With r²SCAN+rVV10, we obtain for Pca2₁ Hf0.5Zr0.5O2 with 12.5% Sc on cation sites, compensated by vacancies on 3.12% of O sites (clamped to the polar phase's (001) plane at -2% biaxial strain, in its own lowest orientation, one quasi-random Hf14Zr14Sc4O62 cell) (remark: not checked against measurements) a shortest axis of the pseudocubic unit cell of 4.943 Å, a second-longest pseudocubic lattice parameter of 5.111 Å and a maximum pseudocubic lattice parameter of 5.254 Å.

Calculations on a freestanding (100)-oriented film of rocksalt ZnO (Fm-3m, 8 cation layers thick) (2×2 cell, with 2 H2O taken up on each face per 36 Å² cell) with r²SCAN+rVV10 (remark: not checked against measurements) yield a mean cation q_Bader (cation layer 1 from the surface, two-face average) of 1.30 e, a mean cation q_Bader (cation layer 2 from the surface, two-face average) of 1.31 e, a mean cation q_Bader (cation layer 3 from the surface, two-face average) of 1.32 e and a mean cation q_Bader (cation layer 4 from the surface, two-face average) of 1.32 e.

With DFT-r2SCAN, we obtain for an extra Hf atom in amorphous W36Si14N50 (relaxed from the largest voids, mean over sites) (remark: a learned potential made the glass) a Bader charge of Hf at rest of 2.25 e, a V_B(Hf), relaxed site of 12.0 Å^3, a m_Hf at the local minimum of 0 μB and a distance from Hf to its nearest neighbor at rest of 2.08 Å.

Calculations on SiMe3(NHSiMe3) adsorbed on GaN(0001), with OH on three in four of the top Ga atoms and H2O on the rest (coverage 0.95 per nm², intact) with HSE06-D3//r²SCAN+rVV10 (remark: not checked against measurements; the slab has an unscreened polarization field; the surface is metastable, as it has a lower form) yield an adsorption energy, defined as E(adsorbate/surface) − E(surface) − E(free adsorbate) of -0.67 eV.

With collision-limit rate theory on CCSD(T)//ωB97X-D3(BJ), we obtain for the gas-phase formation of Sc(NH2)3 and HCl from Sc(NH2)2Cl and NH3 by protonolysis (remark: the same calculation in ωB97M-V missed its lab check on rates; no saddle was found, and the real rate may be far lower; the pair may be trapped as a complex) an upper bound on log10(k_∞/cm³ molecule⁻¹ s⁻¹) at 100 °C of -26.6, an upper bound on log10(k_∞/cm³ molecule⁻¹ s⁻¹) at 200 °C of -22.9, an upper bound on log10(k_∞/cm³ molecule⁻¹ s⁻¹) at 300 °C of -20.5 and an upper bound on log10(k_∞/cm³ molecule⁻¹ s⁻¹) at 400 °C of -18.8.

With DFT-r2SCAN, we obtain for substitutional P on the Si sublattice with added H, near the interface of HfO2/SiO2 on Si0.75Ge0.25(001) with the in-plane lattice constant of Si (7.3 Å into the Si0.75Ge0.25 from interface 1, the upper (001) face of Si0.75Ge0.25 against SiO2) (remark: one site in one model; shallow levels aren't counted; the passivant doesn't stay bonded at the defect; its depth differs with its charge) an equilibrium defect charge state across the full band gap of Si0.75Ge0.25 of 0.00 e.

Calculations on Ga incorporated on the Si sublattice next to vanadium incorporated on the Si sublattice in 4H-silicon carbide [P63mc, No. 186] (on the hexagonal site of Si and the quasi-cubic site of Si, net spin 0 μB at charge 0 and 1 μB at charge -1) with DFT-HSE06 (remark: such values missed their lab check) yield a reorganisation energy λ for q = 0, starting at the q = -1 equilibrium geometry of 0.35 eV, a Huang-Rhys parameter for charge state 0, from the relaxed geometry of charge state -1 of 4.2, an effective vibrational energy ħΩ of the charge 0 state along the 0/-1 configuration coordinate of 76 meV, a reorganisation energy λ for q = -1, starting at the q = 0 equilibrium geometry of 0.36 eV, a Huang-Rhys parameter for charge state -1, from the relaxed geometry of charge state 0 of 4.3 and an effective vibrational energy ħΩ of the charge -1 state along the 0/-1 configuration coordinate of 76 meV.

With DD-r²SCAN, we obtain for Ga on Al's site next to Si on Al's site in θ-Al2O3 [C2/m] (in its lowest form at each charge) (remark: not checked against measurements) a lowest principal value of the force dipole tensor at defect charge q = -1, Fermi level at the top of the valence band (positive when it dilates the crystal) of -1.7 eV, a middle of the three eigenvalues of the elastic dipole P, charge state q = -1, Fermi level pinned at the VBM, P > 0 for expansion of 11.0 eV and an elastic dipole tensor, max. principal value (q = -1, E_F at VBM, > 0 for expansion) of 14.3 eV.